Crystal, System, Theory, Remark, Distance of the departing sulfur atom from the attacked germanium atom [Å], Internuclear distance r between the attacked germanium and the bromine of the attacking molecule [Å], Distance d(Br–H) between the molecule's Br and the H being transferred [Å], Interatomic distance between the departing S and the migrating H [Å]
GeS2 with an amorphous structure, "reaction Ge-S + HBr → Ge-Br + H-S of one molecule with one Ge-S bond, initial state with the molecule next to one representative site: d(Ge–S) = 2.27 Å, ∠Ge–S–Ge = 82°, attacked Ge neighbors 4 S, leaving S neighbors 2 Ge", r²SCAN+rVV10, a learned potential made the glass, 2.26, 4.10, 1.49, 3.48